First-principles data

Task: estimate the hybrid DFT (HSE06) result for Ba2Ag2CuMgF14 (space group C2/c).
Answer: theoretical min. direct gap 0.68 eV